compound, symmetry, system, method, remark, result
splitting of adsorbed O2 into 2 adsorbed oxygen atoms on the rhodium (111) surface carrying 1.3 cyclopentadienyl groups per square nanometer, -, slab cell with a surface area of 1.57 nm², optB88-vdW//rev-vdW-DF2, the same calculation in rev-vdW-DF2 missed its lab check on clean surfaces' barriers; the clean surface's value is doubtful; the clean surface's cell may differ in width, "change in apparent activation energy relative to the clean surface, both measured from the gas phase -0.18 eV"
dissociative electron capture by gaseous NbFCl2 to give NbFCl⁻ and atomic chlorine, -, -, CCSD(T)//ωB97X-D3(BJ), not checked against measurements; a ground state's spin is unsure, "Eth (thermochemical, 0 K) 3.13 eV"
interstitial O in a stack of amorphous Al2O3 between TiN(001) electrodes with 5.2 more O per nm², -, "1.7 Å from the electrode's outer plane at interface 1, 8.6×10¹³ per cm²", GGA-PBEsol, one site in one model; the defect moves or rebonds away from this site; includes another atom's leaving its site; includes a wider rearrangement of the stack; only its sign was checked against measurements, shift in electron barrier height (positive if the EWF increases) -0.45 eV
gas-phase dissociative ionization e⁻ + Y(iPr-fmd) → Y⁺ + iPr-fmd + 2 e⁻, -, "iPr-fmd: N,N'-diisopropylformamidinato", r²SCAN-D4//ωB97X-D3(BJ), not checked against measurements; a ground state's spin is unsure, "Eth (thermochemical, 0 K) 10.48 eV"
"free-standing HfO2 slab (parent phase: monoclinic P21/c, orientation: (-111), cation layers: 5)", -, "NH substituted for O on both faces, 4 per face per 44 Å² cell", r²SCAN+rVV10, not checked against measurements, "eff. coordination no., cation layer 1 from the surface, avg. of both faces 6.0; eff. coordination no., cation layer 2 from the surface, avg. of both faces 6.8; eff. coordination no., cation layer 3 from the surface, avg. of both faces 6.7"
amorphous HfO2 sandwiched between TiN(001) electrodes with 5.2 additional O atoms/nm², -, mean line of the regular O atoms 3 to 5.5 Å from the metal in the amorphous HfO2 in a stack, LAK ΔSCF on r²SCAN geometries, "one small model of the interface; the stack has a lower, rebuilt form; the oxide's binding energies are probably too high", "binding energy of the oxygen 1s core level from the Fermi energy, calibrated using one experimental line 530.01 eV"
BN, F-43m, "C on B's site next to a vacancy of N, in its lowest form at each charge", r²SCAN, not checked against measurements, "V_rel (q = +1, EF = VBM) -1.5 Å³; relaxation volume in charge state +1 with the Fermi level at the conduction band minimum -1.0 Å³; strain derivative of the defect formation energy, dE_f/dε, for biaxial tension in the (001) plane, q = +1, EF at the VBM 57 meV/%; strain sensitivity of the defect formation energy under [110] uniaxial tensile stress, signed minimum over orientations (q = +1, Fermi level at VBM) -27 meV/%; max ∂E_form/∂ε for [110] uniaxial stress, tension positive, maximum taken over orientations, charge state q = +1, εF = VBM 85 meV/%"
AlMe3 adsorbed on α-cristobalite SiO2(101) with 2.4 OSiMe3 and 2.4 OH per nm², -, "coverage 0.61 × 10¹⁴ cm⁻², molecular state", rev-vdW-DF2//r²SCAN+rVV10, "not checked against measurements; distant slab atoms move, so it may depend on the cell's size; one of several forms of this termination; counts from the monomer, though the vapour can be largely dimers", "adsorption energy, negative when adsorption is favourable -0.76 eV"
O vacancy near the interface of a SiO2 layer on the polar faces of GaN, -, "0.7 Å into the amorphous SiO2 from interface 1, the Ga face, (0001), of GaN against SiO2, at a site bonded to 2 Ga + 1 Si, Fermi level at the VBM of GaN, against O2 molecules", HSE, one site in one model; includes a wider rearrangement of the stack; not checked against measurements, defect formation energy in charge state -2 11.84 eV
Mo-decorated (21-31) twin boundary of hcp-Ru, -, 1.07 at/nm² of solute, r²SCAN, this method missed its lab check, "E_seg at the most stable site (reference: most stable site in bulk Ru, negative = bound) -0.33 eV"
ScCu4Sn, F-43m, r2SCAN structure, HSE06 + Boltzmann transport with a constant mean free path, not checked against measurements; the lattice has imaginary phonons at 295 K in one or more functionals, "transverse orbital magnetoresistance Δρ/ρ at Bλ = 100 T nm (averaged over three axes) 1.6 %; transverse orbital magnetoresistance Δρ/ρ at Bλ = 1000 T nm (averaged over three axes) 32 %; longitudinal Lorentz-force magnetoresistance Δρ/ρ0 (three-axis mean, B × mean free path = 100 T nm) 0.99 %; longitudinal Lorentz-force magnetoresistance Δρ/ρ0 (three-axis mean, B × mean free path = 1000 T nm) 15 %"
"near-interface Si dangling-bond defect (two Ge neighbors, one O neighbor) in HfO2/SiO2/strained Si0.75Ge0.25(001) (lattice-matched in plane to Si)", -, "0.4 Å into the Si0.75Ge0.25 from interface 4, the lower (001) face of Si0.75Ge0.25 against SiO2, total charge 0, reaction: among the atoms of Si-Cl + H2O, a step that breaks Si-Cl and forms Si-O, Hf-Cl and Cl-H", r²SCAN+rVV10, one path at one site in one model; the reactants have a lower arrangement; not checked against measurements, initial state (IS) energy with the noninteracting neutral passivated defect and H2O gas molecule as the reference -0.02 eV
1L-MoS2 after S → F exchange of 1.4 S per nm², -, 1.40 nm² slab cell, r²SCAN+rVV10, -, "mean net atomic charge (Bader) before modification, surface Mo that gains 1 added F neighbors 1.33 e; ⟨q_Bader⟩ after modification, surface Mo coordinated by 1 added F 1.35 e; mean d(Mo–S) of intact back bonds, pre-modification, surface Mo receiving 1 added F 2.403 angstrom; average length of the unbroken Mo–S back bonds after surface modification, for surface Mo atoms with 1 added F attached 2.387 angstrom"
RuHF2⁻(g) → RuHF(g) + F⁻(g), -, -, ωB97M-V//ωB97X-D3(BJ), not checked against measurements; a ground state's spin is unsure, E_diss at 0 K 3.49 eV
single gas-phase pair of neutral Cu and Se atoms, -, "lowest electronic state found, classical scattering, repulsive part of the potential, vs. center-of-mass energy", scalar-relativistic MP2, not checked against measurements, elastic momentum-transfer cross section Qm at 100 eV 3.60 Å²
gas-phase dissociative ionization e⁻ + SiH2(OSiMe3) → SiH(OSiMe3)⁺ + H + 2 e⁻, -, -, r²SCAN-D4//ωB97X-D3(BJ), not checked against measurements, "Eth (thermochemical, 0 K) 10.36 eV"